hybrid DFT (HSE06) gives YAuSi [P-62m] a D(E) averaged from about 0.2 eV below to about 0.2 eV above E_F of 0.124 states/eV per atom.
hybrid DFT (HSE06) predicts that VIrGa [I4mm] has a D(E) averaged from about 0.2 eV below to about 0.2 eV above E_F of 0.496 states/eV per atom and a ⟨v_F⟩ of 4.590 10⁵ m/s.
hybrid DFT (HSE06) predicts that TiTaCoAl5 [P4/mmm] (keeping the TiTaNbAl5 lattice) has a D(E) averaged from about 0.2 eV below to about 0.2 eV above E_F of 0.261 states/eV per atom, a spin polarisation near the Fermi level of -12.67 % and a maximum local spin moment of 2.401 Bohr magnetons.
MS-PBEl gives Zr2Ta3Ir [R-3m] a D(E) averaged from about 0.2 eV below to about 0.2 eV above E_F of 0.453 states/eV per atom.
r²SCAN+SOC gives La2Ge2Se [R-3m] (applied [0001]–[11-20] shear of +2.25%) a D(E) averaged from about 0.2 eV below to about 0.2 eV above E_F of 0.350 states/eV per atom.
PBEsol+SOC gives Mn2CoSn [F-43m] a D(E) averaged from about 0.2 eV below to about 0.2 eV above E_F of 1.336 states/eV per atom and a maximum on-site orbital magnetic moment (absolute value) of 0.070 Bohr magnetons.
hybrid DFT (HSE06) gives Zr2Al [I4/mcm] (+3% uniaxial strain along [100]) a D(E) averaged from about 0.2 eV below to about 0.2 eV above E_F of 0.853 states/eV per atom, a strain-induced change in total energy of 5.177 meV per atom and a tension-positive uniaxial stress of 2.853 GPa.
r²SCAN+rVV10 predicts that Yb2ScInO [P4/mmm] has a D(E) averaged from about 0.2 eV below to about 0.2 eV above E_F of 3.644 states/eV per atom.
DFT (LDA) gives Pt5Zn3 [R-3m] a D(E) averaged from about 0.2 eV below to about 0.2 eV above E_F of 0.437 states/eV per atom.
DFT (r2SCAN) predicts that RuPt [P4/mmm] has a D(E) averaged from about 0.2 eV below to about 0.2 eV above E_F of 1.351 states/eV per atom and a ⟨v_F⟩ of 5.036 10⁵ m/s.
SG4 predicts that NiAlSb [F-43m] has a D(E) averaged from about 0.2 eV below to about 0.2 eV above E_F of 0.289 states/eV per atom, a ⟨v_F⟩ of 6.822 10⁵ m/s, an isotropic shear modulus μ (Hill approximation) of 48.02 GPa, a polycrystalline Young's modulus (Hill) of 126.6 GPa, an elastic tensor component C11 of 177.4 GPa and an elastic tensor component C12 of 85.74 GPa.
hybrid DFT (HSE06) gives Zr3HfCN3 [P4mm] a D(E) averaged from about 0.2 eV below to about 0.2 eV above E_F of 0.249 states/eV per atom.
PBEsol+SOC gives Ta4TiCN4 [P3m1] a D(E) averaged from about 0.2 eV below to about 0.2 eV above E_F of 0.395 states/eV per atom, a maximum local spin moment of 0.419 Bohr magnetons and a maximum on-site orbital magnetic moment (absolute value) of 0.015 Bohr magnetons.
LAK gives Ti6SiAs [Pm-3] a D(E) averaged from about 0.2 eV below to about 0.2 eV above E_F of 1.416 states/eV per atom.
DFT (r2SCAN) predicts that GeSc2STe3 [R3m] ((0001) in-plane biaxial strain of +0.5%) has a D(E) averaged from about 0.2 eV below to about 0.2 eV above E_F of 0.247 states/eV per atom.
DFT (r2SCAN) gives NbSi3C4 [Cm] a D(E) averaged from about 0.2 eV below to about 0.2 eV above E_F of 0.352 states/eV per atom.
optPBE-vdW gives MgPtPd2 [P4/mmm] a D(E) averaged from about 0.2 eV below to about 0.2 eV above E_F of 1.014 states/eV per atom, a ⟨v_F⟩ of 3.611 10⁵ m/s, an isotropic shear modulus μ (Hill approximation) of 48.51 GPa, a polycrystalline Young's modulus (Hill) of 130.8 GPa, an elastic tensor component C11 of 180.9 GPa and an elastic tensor component C12 of 119.2 GPa.
DFT (r2SCAN) predicts that WMoGa [I4mm] has a D(E) averaged from about 0.2 eV below to about 0.2 eV above E_F of 0.779 states/eV per atom, a ⟨v_F⟩ of 3.748 10⁵ m/s, a direction-averaged Drude plasma frequency of 5.272 eV, an ω_p (basal plane) of 4.863 eV, a c-axis Drude plasma frequency of 6.007 eV and a ρ_0λ averaged over transport directions of 9.077 10⁻¹⁶ Ω m².
DFT-PBEsol predicts that Pt2Cu3 [R-3m] (+2.4% biaxial strain in the (0001) plane, other dimensions held) has a D(E) averaged from about 0.2 eV below to about 0.2 eV above E_F of 0.404 states/eV per atom, a strain-induced change in total energy of 22.31 meV per atom and an average of the two in-plane principal stresses (tension taken as positive) of 10.56 GPa.
DFT (LDA) gives Sc4InAl [P-6m2] a D(E) averaged from about 0.2 eV below to about 0.2 eV above E_F of 1.386 states/eV per atom.
SCAN gives L12 PtPd3 [Pm-3m] a D(E) averaged from about 0.2 eV below to about 0.2 eV above E_F of 1.732 states/eV per atom.
HISS+SOC gives zirconium disilicide (ZrSi2) [P6_422] (keeping the TaSi2 lattice) a D(E) averaged from about 0.2 eV below to about 0.2 eV above E_F of 0.289 states/eV per atom.
DFT (LDA) predicts that TiNiP [P6_3/mmc] has a D(E) averaged from about 0.2 eV below to about 0.2 eV above E_F of 0.711 states/eV per atom.
vdW-DF-cx gives HfPdAgAl [F-43m] (keeping the HfPdAgIn lattice) a D(E) averaged from about 0.2 eV below to about 0.2 eV above E_F of 0.425 states/eV per atom and a ⟨v_F⟩ of 5.184 10⁵ m/s.
optB88-vdW gives HfGe [Cmcm] a D(E) averaged from about 0.2 eV below to about 0.2 eV above E_F of 0.407 states/eV per atom.
DFT (r2SCAN) predicts that Co3Si [Pm-3m] ((111) in-plane biaxial strain of -0.75%) has a D(E) averaged from about 0.2 eV below to about 0.2 eV above E_F of 0.851 states/eV per atom, a ⟨v_F⟩ of 3.291 10⁵ m/s, a spin polarisation near the Fermi level of -44.82 %, a maximum local spin moment of 1.546 Bohr magnetons, a strain-induced change in total energy of 1.733 meV per atom and an average of the two in-plane principal stresses (tension taken as positive) of -2.840 GPa.
DFT (r2SCAN) gives CaYSbS [R3m] a D(E) averaged from about 0.2 eV below to about 0.2 eV above E_F of 0.044 states/eV per atom.
PBEsol+SOC predicts that CoNiZnSn [F-43m] has a D(E) averaged from about 0.2 eV below to about 0.2 eV above E_F of 0.738 states/eV per atom, a maximum local spin moment of 0.442 Bohr magnetons and a maximum on-site orbital magnetic moment (absolute value) of 0.039 Bohr magnetons.
PBEsol+SOC gives InPb [P4/mmm] (keeping the InSn lattice) a D(E) averaged from about 0.2 eV below to about 0.2 eV above E_F of 0.473 states/eV per atom and a ⟨v_F⟩ of 10.72 10⁵ m/s.
DFT (LDA) gives Ru5Ge [P2/m] (-1% uniaxial strain along [010]) a D(E) averaged from about 0.2 eV below to about 0.2 eV above E_F of 1.089 states/eV per atom.
optB86b-vdW gives La2PtCuP2 [P-6m2] a D(E) averaged from about 0.2 eV below to about 0.2 eV above E_F of 0.824 states/eV per atom.
r²SCAN+rVV10 gives TiWVC3 [P3m1] a D(E) averaged from about 0.2 eV below to about 0.2 eV above E_F of 0.458 states/eV per atom.